Calculated properties

gallium nitride, nitrogen vacancy next to tin incorporated on the gallium sublattice, charge +1, spin 1/2, about C1 symmetry, nucleus: Ga with 4 N at 1.93 to 1.95 Å, 6.51 Å from the atom with the most spin by HSE06 (remark: the isotropic part lacks core polarization) => principal ⁶⁹Ga hyperfine value (smallest in size) 45.2 MHz, principal ⁶⁹Ga hyperfine value (middle in size) 45.4 MHz, principal ⁶⁹Ga hyperfine value (largest in size) 52.0 MHz